{"compound": "Zr2TiGeO8", "space_group": "P1", "system": "neutral Zr vacancy (site 1 of 2), 36-atom cell, from the pure elements", "method": "HSE06", "formation enthalpy [eV]": 16.05}
{"compound": "Ag15In4Sn", "space_group": "P4/mmm, no. 123", "system": "neutral In vacancy (site 2 of 2), 40-atom supercell, elemental reference states", "method": "r2SCAN", "formation enthalpy [eV]": 0.82}
{"compound": "Hg2AsCl2", "space_group": "C2/m, no. 12", "system": "neutral antisite Hg on the Cl sublattice (site 2 of 3), 40-atom supercell, elemental reference states", "method": "r2SCAN+D3(BJ)-ATM", "formation enthalpy [eV]": 2.24}
{"compound": "Sc2Rh6B", "space_group": "Fm-3m, no. 225", "system": "neutral native B interstitial, 36-atom supercell, elemental reference states", "method": "r2SCAN+SOC", "remark": "doubtful: it includes the strain energy of another functional's geometry", "formation enthalpy [eV]": 0.28}
{"compound": "Ti6PtSn", "space_group": "Pm-3, no. 200", "system": "neutral Pt vacancy, 32-atom supercell, elemental reference states", "method": "r2SCAN", "formation enthalpy [eV]": 5.71}
{"compound": "Mg3Zn8Sn", "space_group": "P3m1", "system": "neutral Zn vacancy (site 3 of 4), 36-atom cell, from the pure elements", "method": "PBEsol", "remark": "doubtful", "formation enthalpy [eV]": 0.66}
{"compound": "SrLa2HfO6", "space_group": "R3, no. 146", "system": "neutral Sr vacancy, 40-atom supercell, elemental reference states", "method": "SCAN+rVV10", "remark": "doubtful: it includes the strain energy of another functional's geometry", "formation enthalpy [eV]": 9.11}
{"compound": "Mg6AuBi2", "space_group": "P-62m, no. 189", "system": "neutral antisite Bi on the Mg sublattice (10-fold site), 27-atom supercell, elemental reference states", "method": "PBEsol", "formation enthalpy [eV]": 1.14}